Calculated properties

r2SCAN+rVV10 gives the band of the antisymmetric Si-N stretch of NH bonded to two Si (one mode per cell) at the reacting site after the step N-H* + SiHCl3 → N-SiHCl2* + HCl on β-Si3N4(0001) with surface densities of 6.0 nm⁻² for NH2 and 6.0 nm⁻² for NH (1.5 nm² cell) (remark: such values missed their lab check in r2SCAN+rVV10; the product may have lower forms) a ν̃_harm of 1003 1/cm. rev-vdW-DF2 gives the band of the Hf-N stretch of N bonded to two C, Hf and Zn (mixed with the skeletal bend at N bonded to two C, Hf and Zn; skeletal bend at Zn bonded to N and three O; one mode per cell) at the reacting site after the step Zn-O-H* + Hf(NMe2)4 → Zn-O-Hf(NMe2)3* + HNMe2 (earlier: ZnMe2 binds at O-H and loses Me as CH4, then H2O replaces the grafted group's Me with OH, releasing CH4) on α-cristobalite SiO2(101) with 4.9 single silanols per nm² (1.6 nm² cell) (remark: such values missed their lab check in r2SCAN+rVV10; the product may have lower forms) a ν̃_harm of 480 1/cm. rev-vdW-DF2 gives the band of the bend of OH bonded to Ga and In (the higher in wavenumber of 2 such; one mode per cell) at the reacting site before the step O-H* + Si(OEt)4 → O-Si(OEt)3* + EtOH on amorphous InGaZnO4 surface with 6.9 OH groups per nm² (1.2 nm² cell) (remark: such values missed their lab check in r2SCAN+rVV10; one small patch, and a learned potential made the glass) a ν̃_harm of 918 1/cm.